First-principles data

Crystal, System, Method, Remark, Result
intact Si–O bond close to the interface of SiO₂ on Si₀.₅Ge₀.₅(001) strained to the Si lattice, "0.6 Å into the Si0.5Ge0.5 from interface 1, total charge 0, reaction: Si-O + H2O → Si-OH + H-O", HISS, one path at one site in one model; not checked against measurements, energy of the initial state relative to the neutral site alone and H2O in the gas 0.14 eV; energy of the transition state relative to the neutral site alone and H2O in the gas 1.86 eV; energy of the final state relative to the neutral site alone and H2O in the gas 1.20 eV
"regular Al–O bond, near-interface, Al₂O₃ on Si(001)", "1.8 Å into the amorphous Al2O3 from interface 1, the upper (001) face of Si against Al2O3, total charge 0, reaction: Al-O + H2O → Al-OH + H-O", HISS, one path at one site in one model; an end point may not be fully relaxed; the path dips below its start; not checked against measurements, energy of the initial state relative to the neutral site alone and H2O in the gas 0.12 eV